clean Cu(111), Cl atom (in ClGa; bonded to Ga) of reacted GaCl3 (split into ClGa (on Cu) and 2 × Cl (on Cu)), coverage 1.14 per nm² | RPBE ΔSCF on r2SCAN+rVV10 geometries (remark: its lab check passed, but had no case like this; other products may be lower) | Fermi-referenced Cl 2p3/2 XPS binding energy calibrated to a single measured peak: 198.58 eV
pristine NiAl(110), Cl atom (bonded to Al and 2 Ni of the surface) of reacted SiHCl3 (split into Cl2HSi (on Ni) and Cl (on Al and Ni)), coverage 1.08 per nm² | r2SCAN ΔSCF on r2SCAN+rVV10 geometries (remark: its lab check passed, but had no case like this; other products may be lower) | Fermi-referenced Cl 2p3/2 XPS binding energy calibrated to a single measured peak: 198.89 eV